Simulation summary

| formula | space group | case | functional | remark | conduction-band effective mass [m0] |
|---|---|---|---|---|---|
| AuAgBa2Te2F2 | P-4m2, #115 | - | r2SCAN meta-GGA | - | 0.30 |
| HfAg2BaTeS2Se | P1, #1 | - | EV93 | doubtful | 1.10 |
| C4H5IN2O | P-1, #2 | - | r2SCAN+D3(BJ) | doubtful | 1.45 |
| H8N2ClF | F-43m, #216 | at 7.5 GPa | BEEF-vdW | - | 0.46 |
| SnPbGe4Si10 | Amm2 | - | r2SCAN meta-GGA | doubtful | 0.24 |
| C18H16Cl2N4O2Se2 | P-1, #2 | - | HSE06+D3 | - | 2.34 |
| La2WO6 | Pmn21 | -2.25% biaxial strain in the (001) plane, other dimensions held | HSE06 hybrid DFT | - | 1.46 |
| BaHfAsPO8 | Cm | +2.4% biaxial strain in the (100) plane | HSE06 hybrid DFT | - | 0.64 |
| C4Br4S3 | P-1, #2 | at 2 GPa | rVV10 | - | 1.33 |
| SnSi2O6 | C222 | +2.4% biaxial strain in the (001) plane, other dimensions held | r2SCAN meta-GGA | - | 0.61 |
| Mg2SeS | P-4m2, #115 | -1% uniaxial strain along [100] | GLLB-SC | - | 0.29 |
| Pb2SeBr2 | R-3m, #166 | -3.6% uniaxial strain along [1-100] | rev-vdW-DF2 | - | 0.26 |
| gallium(III) selenide | P61, #169 | -0.5% biaxial strain in the (10-10) plane | DFT (PBEsol) | - | 0.12 |
| Sb4SSe3Te2 | R3m, #160 | -2% biaxial strain in the (0001) plane | HSE06+D3 | doubtful | 0.17 |
| HgSnPbSe3 | P21/m, #11 | - | mBJ | - | 0.27 |
| La2MgTe4 | R-3m, #166 | - | optB88-vdW | - | 0.64 |